DFT results

## clean Ru(0001) surface, reaction Ru(tmm)(CO)3 → C7H5O3Ru* + H* (by C-H scission; Ru(tmm)(CO)3 = tricarbonyl(trimethylenemethane)ruthenium) at a full inhibitor layer of acetylacetone (enol) (bound by Hacac → C5H7O2* + ½ H2; 2.5 per nm²), less one molecule per cell,, 1.57 nm² periodic slab model
r2SCAN+rVV10 results
remark: not checked against measurements
reaction energy from the separated reactants to the adsorbed products: -2.79 eV

## a-HfO2 with an OH site density of 6.7 sites/nm², reaction O-H* + Hf(MeCp)2Me2 → O-Hf(MeCp)2Me* + CH4 (Hf(MeCp)2Me2 = dimethylbis(methylcyclopentadienyl)hafnium) at a full inhibitor layer of butanethiol (bound by BuSH + OH* → C4H9S* + H2O; 3.3 per nm²), 1.19 nm² periodic slab model
rev-vdW-DF2//r2SCAN+rVV10 results
remark: not checked against measurements; a surface atom is drawn up, over an unknown barrier; one patch of a glass that a learned potential made
reaction energy from the separated reactants to the adsorbed products: -0.32 eV
reaction energy from the separated reactants to the separated products: -0.82 eV

## H-covered Si(110), reaction H* + H* → H2(g) (recombinative desorption) at two bonded surface atoms (Si-H and Si-H), 1.25 nm² cell
rev-vdW-DF2//r2SCAN+rVV10 results
remark: not checked against measurements
energy change of reaction, final state = separated products: 2.02 eV
reaction energy with products still adsorbed: 1.95 eV
ΔE_des of the gaseous product: 0.06 eV

## the reaction Al(CH3)2* + CuCl* → Al(CH3)2Cl* + Cu* on Cu(111)
RPBE//rev-vdW-DF2 results
remark: this method puts whole depositions too far uphill
reaction energy relative to isolated adsorbed species, without coadsorbate interactions: -0.10 eV

## the reaction TaCp(CO)4* → Ta(CO)4* + (Cp)* on Al-terminated Al3Ta(110)
rev-vdW-DF2 results
remark: this method puts whole depositions too far uphill
reaction energy relative to isolated adsorbed species, without coadsorbate interactions: -1.10 eV

## MoO2(C2H4)F* fragmentation step giving MoO2F* + C2H4* on an Mo(110) slab
RPBE//rev-vdW-DF2 results
remark: this method puts whole depositions too far uphill
reaction energy relative to isolated adsorbed species, without coadsorbate interactions: -0.32 eV

## the reaction CH4* → CH3* + H* on Si/Ti-terminated C54-TiSi2(131) (axes a < b < c)
rev-vdW-DF2 results
remark: not checked against measurements
reaction energy relative to isolated adsorbed species, without coadsorbate interactions: 0.33 eV

## loss of one H atom from adsorbed CH3NH2 to the Al/Ir-terminated IrAl(110) surface, leaving CH3NH* and H*
RPBE//rev-vdW-DF2 results
remark: not checked against measurements
reaction energy relative to isolated adsorbed species, without coadsorbate interactions: 0.03 eV

## the reaction WCl5* + B* → WCl4* + BCl* on W(110)
rev-vdW-DF2 results
remark: this method puts whole depositions too far uphill
reaction energy relative to isolated adsorbed species, without coadsorbate interactions: -0.31 eV

## CCCCC* fragmentation step giving CCC* + C2* on an Rh(211) slab
rev-vdW-DF2 results
remark: not checked against measurements
reaction energy relative to isolated adsorbed species, without coadsorbate interactions: -0.70 eV

## amorphous Ta2O5 with 4.7 OH per nm², reaction BuPO3H2 → PC4H10O3* + H* (BuPO3H2 = butylphosphonic acid), 1.27 nm² cell
HSE06-D3(BJ)//r2SCAN+rVV10 results
remark: not checked against measurements; one patch of a glass that a learned potential made; the slab has a lower form
reaction energy before product desorption, relative to the separated reactants, with the surface annealed: -2.67 eV

## otherwise H-covered Si(110), reaction GeCl2(g) → GeCl2* (addition to dangling bonds; the Ge atom bridges the two sites) at two bonded surface atoms (bare Ge and bare Ge), 1.25 nm² cell
HSE06-D3(BJ)//r2SCAN+rVV10 results
remark: not checked against measurements
E(product) − E(separated reactants): -1.15 eV

## the reaction Mo(CO)6* → Mo(CO)5* + CO* on Si-terminated tetragonal MoSi2(112) precovered with 15.7 Si per nm², 1.65 nm² cell
rev-vdW-DF2 results
remark: this method puts whole depositions too far uphill; the surface itself rearranges; the layer rearranges into a lower form than its reference; the search may have missed a lower arrangement of the layer; the layer is metastable
reaction energy relative to isolated adsorbed species, without coadsorbate interactions: -0.33 eV

## the reaction CH3CCH2* → CH2CCH2* + H* on N-terminated ε-TaN(10-11)
r2SCAN+rVV10//rev-vdW-DF2 results
remark: not checked against measurements
reaction energy relative to isolated adsorbed species, without coadsorbate interactions: -0.88 eV

## TiN(111) with θ(O) = 1 at the next N sites and θ(H) = 1/3 on top of the O, reaction O-H* + RuCpEt(CO)2 → O-RuEt(CO)2* + CpH (RuCpEt(CO)2 = dicarbonyl(cyclopentadienyl)(ethyl)ruthenium), 0.93 nm² periodic slab model
rev-vdW-DF2//r2SCAN+rVV10 results
remark: not checked against measurements
reaction energy from the separated reactants to the separated products: 0.05 eV

## H-containing amorphous SiOCN (11 at.% H, simulated as Si40O40N18C10H14), reaction Si-O + H2O → Si-OH + H-O of one molecule with one Si-O bond, lowest located in a site search for this bond type
r2SCAN+rVV10 results
remark: this method missed its lab check on reaction energies; the glass is a bond-switching model
energy of the product minus that of the free molecule plus the empty glass: -1.16 eV

## reaction Al(CH3CH(CH2)CH3)2(Cp)* → Al(CH3CH(CH2)CH3)2* + (Cp)* on Al-terminated γ-TiAl(110)
r2SCAN+rVV10//rev-vdW-DF2 results
remark: this method puts whole depositions too far uphill; the slab's lower magnetic state isn't used
reaction energy relative to isolated adsorbed species, without coadsorbate interactions: -0.73 eV

## non-crystalline Si3N4 with 4.3 surface NH2 and 4.3 surface NH per square nanometer, reaction N-H* + Hf(MeCp)2Me2 → N-Hf(MeCp)2Me* + CH4 (Hf(MeCp)2Me2 = dimethylbis(methylcyclopentadienyl)hafnium) at a full inhibitor layer of acetylacetone (enol) (bound by Hacac + NH2* → C5H7O2* + NH3; 3.4 per nm²), less one molecule per cell,, 1.16 nm² periodic slab model
ωB97M-V//r2SCAN+rVV10 results
remark: not checked against measurements; a spectator ligand has slipped on or left its metal; its edge-sharing tetrahedra may be unusually reactive; one patch of a glass that a learned potential made; the slab has a lower form
reaction energy from the separated reactants to the adsorbed products: 0.94 eV

## methylated amorphous SiO2 (a model of SiOCH), with 2.8 Si-CH3 and 1.4 OH per nm², reaction OH* + PhCOOH → C7H5O2* + H2O (PhCOOH = benzoic acid), 1.45 nm² cell
rev-vdW-DF2//r2SCAN+rVV10 results
remark: not checked against measurements; one patch of a glass that a learned potential made; the slab may have a lower form
reaction energy from the separated reactants to the adsorbed products: -0.47 eV
reaction energy from the separated reactants to the separated products: 0.00 eV
gaseous product desorption energy: 0.47 eV

## surface reaction Ta(CH3)3Cl2* + H* → Ta(CH3)2Cl2* + CH4* on the Si-terminated TaSi2(10-12) surface
RPBE//rev-vdW-DF2 results
remark: this method puts whole depositions too far uphill; the surface itself rearranges
reaction energy relative to isolated adsorbed species, without coadsorbate interactions: -1.39 eV

## loss of one Cl atom from adsorbed AlCl3 to the Al/Co-terminated CoAl(110) surface, leaving AlCl2* and Cl*
r2SCAN+rVV10//rev-vdW-DF2 results
remark: this method puts whole depositions too far uphill; the slab's lower magnetic state isn't used
reaction energy relative to isolated adsorbed species, without coadsorbate interactions: -0.63 eV

## CCHNCC* → CCHNC* + C* on Ni(111)
r2SCAN+rVV10//rev-vdW-DF2 results
remark: not checked against measurements
reaction energy relative to isolated adsorbed species, without coadsorbate interactions: 0.44 eV

## a-Al2O3 with an OH site density of 7.2 sites/nm², reaction O-H* + Mo(NtBu)2(NMe2)2 → O-Mo(NtBu)2(NMe2)* + HNMe2 (Mo(NtBu)2(NMe2)2 = bis(tert-butylimido)bis(dimethylamido)molybdenum) at a full inhibitor layer of bis(dimethylamino)dimethylsilane (bound by SiMe2(NMe2)2 + H* → SiC4H12N* + C2H7N; 1.8 per nm²), 1.11 nm² periodic slab model
optB88-vdW//r2SCAN+rVV10 results
remark: not checked against measurements; one patch of a glass that a learned potential made; the separated products may be too high; the slab has a lower form
reaction energy from the separated reactants to the separated products: 0.05 eV

## loss of one O atom from adsorbed CCHCHC(C)O to the Ir(211) surface, leaving CCHCHCC* and O*
optB88-vdW//rev-vdW-DF2 results
remark: not checked against measurements
reaction energy relative to isolated adsorbed species, without coadsorbate interactions: -0.24 eV